DFT results

According to r²SCAN+U, bismuth cobalt ruthenium oxide (BiCoRuO₆) (space group P312) (at a temperature of 300 K) has a wavenumber below which vibrational modes carry 50% of the heat current of 68 1/cm and a wavenumber below which vibrational modes carry 90% of the heat current of 270 1/cm.

According to r2SCAN, W (space group Im-3m) (at a temperature of 600 K) has a wavenumber below which vibrational modes carry 50% of the heat current of 136 1/cm and a wavenumber below which vibrational modes carry 90% of the heat current of 181 1/cm.

At the r2SCAN level, gadolinium indium oxide (Gd₃InO₆) (space group R-3) (at a temperature of 600 K) shows a wavenumber below which vibrational modes carry 50% of the heat current of 50 1/cm and a wavenumber below which vibrational modes carry 90% of the heat current of 125 1/cm.

At the r²SCAN+rVV10 level, GaBa₂SbO (space group P2₁/m) (at a temperature of 600 K) shows a wavenumber below which vibrational modes carry 50% of the heat current of 37 1/cm and a wavenumber below which vibrational modes carry 90% of the heat current of 91 1/cm.

According to r²SCAN+U, NaFeSe₂O₈ (space group C2/m) (at a temperature of 300 K) has a wavenumber below which vibrational modes carry 50% of the heat current of 62 1/cm and a wavenumber below which vibrational modes carry 90% of the heat current of 224 1/cm.

According to r2SCAN, wurtz-stannite FeCu₂SiS₄ (at a temperature of 600 K) has a wavenumber below which vibrational modes carry 50% of the heat current of 40 1/cm and a wavenumber below which vibrational modes carry 90% of the heat current of 67 1/cm.

According to r2SCAN, indium aluminum ruthenium oxide (InAlRuO₆) (space group P-31c) (at a temperature of 600 K) has a wavenumber below which vibrational modes carry 50% of the heat current of 78 1/cm and a wavenumber below which vibrational modes carry 90% of the heat current of 204 1/cm.

At the r²SCAN+rVV10 level, Ga₂Cu₂Te₃Se (space group C2) (at a temperature of 300 K) shows a wavenumber below which vibrational modes carry 50% of the heat current of 34 1/cm and a wavenumber below which vibrational modes carry 90% of the heat current of 75 1/cm.

According to r2SCAN, CuScS2 (space group Pnma) (at 300 K) has a wavenumber below which vibrational modes carry 50% of the heat current of 44 1/cm and a wavenumber below which vibrational modes carry 90% of the heat current of 150 1/cm.

According to r²SCAN+U, FeBe₂Y₂Si₂O₁₀ (space group P2₁/c) (at a temperature of 600 K) has a wavenumber below which vibrational modes carry 50% of the heat current of 78 1/cm and a wavenumber below which vibrational modes carry 90% of the heat current of 399 1/cm.

According to r²SCAN+rVV10, iron tantalum sulfide (FeTa₂S₆) (space group Cm) (at a temperature of 300 K) has a wavenumber below which vibrational modes carry 50% of the heat current of 50 1/cm and a wavenumber below which vibrational modes carry 90% of the heat current of 107 1/cm.

According to r²SCAN+U, Mn₆SbO₁₂ (space group R-3) (at a temperature of 600 K) has a wavenumber below which vibrational modes carry 50% of the heat current of 63 1/cm and a wavenumber below which vibrational modes carry 90% of the heat current of 214 1/cm.

At the r²SCAN+rVV10 level, rock-salt BaS (at a temperature of 300 K) shows a wavenumber below which vibrational modes carry 50% of the heat current of 35 1/cm and a wavenumber below which vibrational modes carry 90% of the heat current of 89 1/cm.

According to r2SCAN, magnesium cadmium zinc sulfide (Mg₂CdZn₂S₅) (space group I-4m2) (at a temperature of 600 K) has a wavenumber below which vibrational modes carry 50% of the heat current of 43 1/cm and a wavenumber below which vibrational modes carry 90% of the heat current of 133 1/cm.

At the r2SCAN level, pyrite-type SnN₂ (at a temperature of 600 K) shows a wavenumber below which vibrational modes carry 50% of the heat current of 94 1/cm and a wavenumber below which vibrational modes carry 90% of the heat current of 207 1/cm.

At the r²SCAN+rVV10 level, potassium magnesium arsenide (KMgAs) (space group P4/nmm) (at a temperature of 300 K) shows a wavenumber below which vibrational modes carry 50% of the heat current of 68 1/cm and a wavenumber below which vibrational modes carry 90% of the heat current of 150 1/cm.